Calculated properties

compound & space group & case & method & result \\
\hline
Sr$_2$RhZn & R3m & - & HSE06 hybrid DFT & electronic density of states near the Fermi level (within about 0.2 eV) 0.627 states/eV per atom; average electron speed at the Fermi level 5.218 10⁵ m/s \\
GdSi & Pnma & (010) facet, t$_{film}$ = 5.8 Å & r2SCAN meta-GGA & electronic density of states near the Fermi level (within about 0.2 eV) 0.464 states/eV per atom; spin polarization ratio near the Fermi energy 62.20 %; maximum local spin moment 7.317 μ_B \\
TiW & Cmme & (110) facet, t$_{film}$ = 7.7 Å & r2SCAN meta-GGA & electronic density of states near the Fermi level (within about 0.2 eV) 1.159 states/eV per atom \\
CaCoSb$_2$ & P4/nmm & (100) facet, t$_{film}$ = 8.5 Å & HISS & electronic density of states near the Fermi level (within about 0.2 eV) 0.273 states/eV per atom; spin polarization ratio near the Fermi energy -5.96 %; maximum local spin moment 2.002 μ_B \\
Y5PtZn4 & P4/mmm & - & AM05 & electronic density of states near the Fermi level (within about 0.2 eV) 0.867 states/eV per atom \\
SrFeB & P4/nmm & (100) surface, 7.4 Å film & optB88-vdW & electronic density of states near the Fermi level (within about 0.2 eV) 0.790 states/eV per atom; spin polarization ratio near the Fermi energy -39.64 %; maximum local spin moment 0.641 μ_B \\
BaMgZn$_2$Ga$_2$ & P$\bar{3}$m1 & - & rev-vdW-DF2 & electronic density of states near the Fermi level (within about 0.2 eV) 0.414 states/eV per atom \\
SrScIn & P4/nmm & - & OFR2 & electronic density of states near the Fermi level (within about 0.2 eV) 0.467 states/eV per atom \\
FeCu$_2$Al$_4$ & I4/mmm & (101) facet, t$_{film}$ = 11.5 Å & DFT-LDA & electronic density of states near the Fermi level (within about 0.2 eV) 0.452 states/eV per atom \\
Sc$_2$C & P$\bar{3}$m1 & (11$\bar{2}$0) facet, t$_{film}$ = 8.2 Å & HSE06 hybrid DFT & electronic density of states near the Fermi level (within about 0.2 eV) 0.450 states/eV per atom \\
LaPtPdGa$_2$ & P4/nmm & (100) facet, t$_{film}$ = 8.6 Å & r2SCAN+SOC & electronic density of states near the Fermi level (within about 0.2 eV) 0.626 states/eV per atom \\
La$_4$AuBr$_5$ & C2/m & (010) facet, t$_{film}$ = 6.1 Å & vdW-DF2 & electronic density of states near the Fermi level (within about 0.2 eV) 0.814 states/eV per atom \\